* GaMe3 adsorbed on GaN(0001), with three F for every four top Ga atoms, coverage 0.95 per nm², reacted: split into GaC2H6 (on F and Ga) and CH3 (on Ga), 1 Ga-C bond opened: r2SCAN+rVV10 (remark: not checked against measurements; the slab has an unscreened polarization field; other products may be lower) reactive adsorption energy from the gas (negative if exothermic) -3.38 eV
* atomic N adsorbate on Ge(111) capped with one H per top Ge atom, coverage 0.80 per nm², reacted: NH (with H from the surface, on Ge): HSE06-D3//r2SCAN+rVV10 (remark: not checked against measurements; other products may be lower) reactive adsorption energy from the gas (negative if exothermic) -3.42 eV
* HNMe2 adsorbed on zinc-blende ZnS(110), with one H2S for each top Zn, a third of them split into SH and H, coverage 0.82 per nm², reacted: C2H8N (with H from the surface, unbound): RPBE-D3//r2SCAN+rVV10 (remark: not checked against measurements; the surface is metastable, as it has a lower form; other products may be lower) reactive adsorption energy from the gas (negative if exothermic) -1.16 eV
* acetic acid adsorbed on clean Re(0001), coverage 0.95 per nm², reacted: split into C2H4O (on Re) and O (on Re), 1 C-O bond opened: vdW-DF2 (remark: the same calculation in r2SCAN+rVV10 missed its lab check; other products may be lower) reactive adsorption energy from the gas (negative if exothermic) -0.97 eV
* WCl5 adsorbed on hydroxylated wurtzite ZnO(0001) with 5.6 bridging OH per nm², coverage 0.92 per nm², reacted: WOCl5 (with O from the surface, on Zn): RPBE-D3//r2SCAN+rVV10 (remark: not checked against measurements; the slab has an unscreened polarization field; other products may be lower) reactive adsorption energy from the gas (negative if exothermic) -4.47 eV
* HBr adsorbed at bare 4H-SiC (11-20), coverage 0.93 per nm², reacted: split into Br (on Si) and H (on C), 1 Br-H bond opened: rev-vdW-DF2//r2SCAN+rVV10 (remark: the same calculation in r2SCAN+rVV10 missed its lab check; other products may be lower) reactive adsorption energy from the gas (negative if exothermic) -3.14 eV
* trimethyl gallium adsorbed on the bare (110) facet of RuO2, coverage 0.85 per nm², reacted: split into GaC2H6 (on O and Ru) and CH3 (on O), 1 Ga-C bond opened: rev-vdW-DF2 (remark: the same calculation in r2SCAN+rVV10 missed its lab check; other products may be lower) reactive adsorption energy from the gas (negative if exothermic) -2.68 eV
* SiH2I2 on C-type (bixbyite) In2O3(111) after fluorination to 3.4 bridging F per square nanometre, coverage 0.56 per nm², reacted: split into SiH2I (on O) and I (on In), 1 I-Si bond opened: r2SCAN+rVV10 (remark: not checked against measurements; other products may be lower) reactive adsorption energy from the gas (negative if exothermic) -2.57 eV
* GeCl4 adsorbed at the bare (-111) face of monoclinic ZrO2, coverage 0.75 per nm², reacted: split into GeCl3 (on O and Zr) and Cl (on Zr), 1 Ge-Cl bond opened: r2SCAN+rVV10 (remark: not checked against measurements; other products may be lower) reactive adsorption energy from the gas (negative if exothermic) -2.49 eV
* acetylacetone (enol) adsorbed on β-Si3N4(10-10) with 4.5 NH2 and 4.5 NH per nm², coverage 0.76 per nm², reacted: split into C5H7O2 (unbound) and H (on N), 1 O-H bond opened: ωB97M-V//r2SCAN+rVV10 (remark: not checked against measurements; other products may be lower) reactive adsorption energy from the gas (negative if exothermic) -1.10 eV
* NF3/In0.5Ga0.5As(110) adsorption system with a bare substrate, coverage 0.69 per nm², reacted: split into NF2 (on As) and F (on Ga and In), 1 F-N bond opened: r2SCAN+rVV10 (remark: this method missed its lab check; the alloy is an ordered stand-in; other products may be lower) reactive adsorption energy from the gas (negative if exothermic) -2.39 eV
* adsorbed SiH2I2 on bare Pt(111), coverage 0.94 per nm², reacted: split into SiH (on Pt), H (on Pt) and 2 × I (on Pt), 1 Si-H and 2 I-Si bonds opened: rev-vdW-DF2 (remark: the same calculation in r2SCAN+rVV10 missed its lab check) reactive adsorption energy from the gas (negative if exothermic) -4.44 eV
* Zr(NMe2)4 adsorbed on Si0.5Ge0.5(100)-(2×1), with one Cl on each dimer atom, coverage 0.82 per nm², reacted: split into ZrC6H18N3Cl (with Cl from the surface, unbound) and C2H6N (on Si), 1 Zr-N bond opened: HSE06-D3//r2SCAN+rVV10 (remark: not checked against measurements; one random arrangement of the alloy; other products may be lower) reactive adsorption energy from the gas (negative if exothermic) -1.73 eV
* adsorbed MoO2Cl2 on bare Ni(100), coverage 1.04 per nm², reacted: split into MoO2Cl (on Ni) and Cl (on Ni), 1 Mo-Cl bond opened: vdW-DF2 (remark: the same calculation in r2SCAN+rVV10 missed its lab check; other products may be lower) reactive adsorption energy from the gas (negative if exothermic) -2.26 eV
* HBr on hydroxylated α-Al2O3(0001) (5.1 terminal OH, 5.1 bridging OH per nm²), coverage 0.73 per nm², reacted: split into Br (on Al) and H (on O), 1 Br-H bond opened: RPBE-D3//r2SCAN+rVV10 (remark: not checked against measurements; other products may be lower) reactive adsorption energy from the gas (negative if exothermic) -1.07 eV
* HfCp(NMe2)3 adsorbed on hydroxylated monoclinic HfO2(001), with 7.6 bridging OH per nm², coverage 0.95 per nm², reacted: HfC11H24N3 (with H from the surface, on Hf and O): r2SCAN+rVV10 (remark: not checked against measurements; other products may be lower) reactive adsorption energy from the gas (negative if exothermic) -1.85 eV